Computed values

compound & case & functional & ⟨d(Hf-O)⟩ to the surface before the kick [Å] & ⟨d(Hf-F)⟩ to the surface before the kick [Å] & d(Hf-F) within the group, prior to the kick [Å] & Σq_Bader of the group before the kick [e] & Bader charge on the kicked Hf atom before the kick [e] & average Bader charge on the bonded F neighbours prior to recoil [e] \\
\hline
reconstructed m-HfO2(001) (initially bare) with 5.7 per nm² of O→2 F substitutions & recoil ejection of HfF from the surface, kick along the outward normal to the group HfF as a whole, which has 3 Hf-O and 3 Hf-F bonds to the surface and whose Hf lies 1.69 Å below the highest atom, 1.06 nm² cell at 0 K & r²SCAN & 2.23 & 2.07 & 1.89 & 2.07 & 2.74 & -0.73 \\